ScAlO3 in P63/mmc
functional: DD-RSH-CAM
theoretical excess of the least direct gap over the band gap by DD-RSH-CAM: 0.15 eV